According to rev-vdW-DF2, CHOH adsorbed on Ru(0001) precovered with 9.8 O per nm² (1.02 nm² cell) (remark: this method missed its lab check on clean surfaces; an adsorbed state may be short-lived) has a weakening of adsorption relative to the clean surface (positive if weaker) of 0.18 eV.